Computed values

formula; system; functional; remark; result
amorphous InGaZnO4 of low density (4.75 g/cm³); Ga atom (bonded to 5 O at 1.83 to 2.12 Å), defect-free, quenched sample 6; r2SCAN with semicore states; "such values missed their lab check; a learned potential made the glass"; quadrupole coupling C_Q of ⁷¹Ga -19.5 MHz
amorphous Ga2O3; "Ga atom (neighbours O at 1.88, 1.88, 1.89, 1.94 and 2.20 Å; nearest metal Ga at 3.05 Å; 3.13 Å from the defect) at interstitial H (charge +1; as a hydroxyl; nearest metals Ga at 2.3 Å, Ga at 2.4 Å, Ga at 2.5 Å, Ga at 2.7 Å and Ga at 3.1 Å)"; r2SCAN meta-GGA; "such values missed their lab check; a learned potential made the glass"; "quadrupole coupling C_Q of ⁷¹Ga -20.8 MHz; field-gradient asymmetry η 0.75"
In-Ga-Zn oxide (amorphous, 2:1:1 metal atomic ratio); Ga atom (bonded to 4 O at 1.76 to 1.88 Å), quenched structure 7, no defects; LAK on r2SCAN geometries; "such values missed their lab check; a learned potential made the glass"; quadrupole coupling C_Q of ⁷¹Ga -22.8 MHz